First-principles data

Q: What does r2SCAN give for FeB-type PtNd?
A: The resistivity times mean free path along worst axis is 26.3 ×10⁻¹⁶ Ω m².

Q: What does HSE06 give for ordered PbZr0.5Ti0.5O3 [P4mm, No. 99]?
A: The calculated least direct gap is 3.55 eV, the calculated band gap with spin-orbit coupling is 2.99 eV and the calculated least direct gap with spin-orbit coupling is 3.53 eV.